DFT results

Crystal, Symmetry, Functional, Result
W3CrB3, Cmcm, r²SCAN, resistivity times mean free path along worst axis 12.8 ×10⁻¹⁶ Ω m²
Ca2Ag5Ga5, Pmmm, r²SCAN, volume 19.3 Å³/atom
Ag3F8, P21/c, r²SCAN, elastic constant (C46) 1.2 GPa
Cu5P, Cmmm, r²SCAN, states at the Fermi level 0.31 per eV per atom
Mg2Pd3Sn, P-3m1, HSE, calculated band gap 0.00 eV
La8PtSn2, C2/m, r²SCAN, "electrons per atom (filled shells, La 5d) 2.2; band centre from the Fermi level (filled shells, La 5d) -1.39 eV; electrons per atom (filled shells, La 4f) 0.1; band centre from the Fermi level (filled shells, La 4f) -1.22 eV; electrons per atom (filled shells, Pt 5d) 8.8; band centre from the Fermi level (filled shells, Pt 5d) -3.68 eV"
Ba6Pt2AsI3, C2/m, r2SCAN+rVV10, resistivity times mean free path along worst axis 84.2 ×10⁻¹⁶ Ω m²; spin polarisation of current 23 %
HfPtAu, P4/mmm, r²SCAN, wavelength (dip in reflectance) 680 nm; reflectance (dip in reflectance) 35 %
Sb11S18, P1, r2SCAN+rVV10, "electrons per atom (filled shells, Sb 5s) 1.8; band centre from the Fermi level (filled shells, Sb 5s) -8.62 eV; electrons per atom (filled shells, Sb 5p) 2.4; electrons per atom (filled shells, S 3p) 4.6; band centre from the Fermi level (filled shells, S 3p) -2.84 eV"
Ti6IrSb, Pm-3, r²SCAN, quadrupole coupling size (Sb) 2.32 MHz; highest NQR line (Sb) 0.631 MHz
KAcS2, R-3m, r2SCAN+rVV10, energy above hull 0.0 meV/atom; cohesive energy 4.92 eV/atom; density 4.47 g/cm³; formation energy with spin-orbit coupling -2.190 eV/atom
Mg2Ru2As, P4/mbm, r²SCAN, interband ε2 (3 eV) 15; interband ε2 (5 eV) 7.7